Q: What does r2SCAN+rVV10 give for Mg3In2S6 (space group R3)?
A: The ΔH_f is -1.21 eV/atom.